Calculated properties

Task: estimate the r²SCAN-D4//ωB97X-D3(BJ) result for gaseous AlMe2(NC4H8) (name: dimethyl(pyrrolidino)aluminium) (remark: this method's mean absolute error is over its lab check's limit).
Answer: vertical ionization potential 7.84 eV

Q: What does PBE0-D3(BJ)//ωB97X-D3(BJ) give for gaseous CoCp(thf) (name: (cyclopentadienyl)(tetrahydrofuran)cobalt) (remark: not checked against measurements)?
A: The vertical ionization potential is 5.48 eV and the IP_ad is 5.40 eV.

Q: What does PBE0-D3(BJ)//ωB97X-D3(BJ) give for gaseous WO2(NEt2)2 (name: bis(diethylamido)dioxotungsten) (remark: not checked against measurements)?
A: The vertical ionization potential is 7.88 eV, the IP_ad is 7.74 eV, the adiabatic electron affinity (AEA) is 0.46 eV and the vertical photodetachment energy of the anion is 1.51 eV.